Computed values

* 0.25 ML O(hcp)/Ru(0001)-(2×2), Cl atom (bonded to Zr, and to Ru of the surface; one of 2 alike) of intact adsorbed ZrCl4, surface concentration Γ = 0.99 nm⁻²: PBEsol ΔSCF on r2SCAN+rVV10 geometries (remark: its lab check passed, but had no case like this) Fermi-referenced Cl 2p3/2 XPS binding energy calibrated to a single measured peak 198.54 eV
* bare (010) surface of NiSi (space group Pnma, b < a and b < c), Cl atom (bonded to Si) of intact adsorbed SiHCl3, surface concentration Γ = 0.89 nm⁻²: PBEsol ΔSCF on r2SCAN+rVV10 geometries (remark: its lab check passed, but had no case like this; the thin slab distorts; the surface is metastable, as it has a lower form; at best metastable, as a reacted form is lower) Fermi-referenced Cl 2p3/2 XPS binding energy calibrated to a single measured peak 199.18 eV
* bare α-Al$_2$O$_3$ (0001) substrate, Cl atom (bonded to Ti) of intact adsorbed TiCl4, surface concentration Γ = 0.73 nm⁻²: PBEsol ΔSCF on r2SCAN+rVV10 geometries (remark: its lab check passed, but had no case like this; partly dissociated, with a bond stretched by over 18%) Cl 2p3/2 XPS peak position on a binding-energy scale zeroed at the adsorbate-free surface's vacuum level and calibrated with one measured line 203.41 eV
* α-cristobalite SiO$_2$(101) surface with 4.9 single silanol groups per nm², Cl atom (bonded to Ga; accepting an H bond from O; one of 3 alike) of intact adsorbed GaCl3, surface concentration Γ = 0.61 nm⁻²: PBEsol ΔSCF on r2SCAN+rVV10 geometries (remark: its lab check passed, but had no case like this) Cl 2p3/2 XPS peak position on a binding-energy scale zeroed at the adsorbate-free surface's vacuum level and calibrated with one measured line 205.06 eV
* bare C54-TiSi2(001), Cl atom (bonded to Si, and to Ti of the surface; Cl-Si 2.17 Å, Cl-surface Ti 2.64 Å) of intact adsorbed Si2Cl6, coverage 0.64 per nm²: PBEsol ΔSCF on r2SCAN+rVV10 geometries (remark: its lab check passed, but had no case like this; the thin slab distorts; the surface is metastable, as it has a lower form; partly dissociated, with a bond stretched by over 18%; at best metastable, as a reacted form is lower; a bond of the surface opens) Fermi-referenced Cl 2p3/2 XPS binding energy calibrated to a single measured peak 199.88 eV
* (2×2)-O_fcc/Ir(111) at θ_O = 0.25, Cl atom (bonded to Ir of the surface) of reacted PCl3 (split into Cl2P (on Ir and O) and Cl (on Ir)), surface concentration Γ = 0.98 nm⁻²: r2SCAN ΔSCF on r2SCAN+rVV10 geometries (remark: its lab check passed, but had no case like this; other products may be lower) Fermi-referenced Cl 2p3/2 XPS binding energy calibrated to a single measured peak 196.87 eV
* chlorine-passivated Si(100)-2×1 surface with a single Cl on every dimer atom, surface Cl atom (bonded to Si; 1.7 Å below the adsorbate-free surface's top heavy atom) beside intact adsorbed RuO4, surface concentration Γ = 0.85 nm⁻²: PBEsol ΔSCF on r2SCAN+rVV10 geometries (remark: its lab check passed, but had no case like this; at best metastable, as a reacted form is lower; a bond of the surface opens) Cl 2p3/2 XPS peak position on a binding-energy scale zeroed at the adsorbate-free surface's vacuum level and calibrated with one measured line 204.65 eV
* non-crystalline HfO$_2$ carrying 6.7 OH per nm² of surface, Cl atom (in ClF, which has no bond to the surface; bonded to F) of reacted ClF3 (split into ClF (with no bond to the surface) and 2 × F (on Hf)), surface concentration Γ = 0.84 nm⁻²: PBEsol ΔSCF on r2SCAN+rVV10 geometries (remark: its lab check passed, but had no case like this; one small patch, and a learned potential made the glass; other products may be lower; less sure, as electrons probably drifted into a level that the hole pulls down) Cl 2p3/2 XPS peak position on a binding-energy scale zeroed at the adsorbate-free surface's vacuum level and calibrated with one measured line 204.83 eV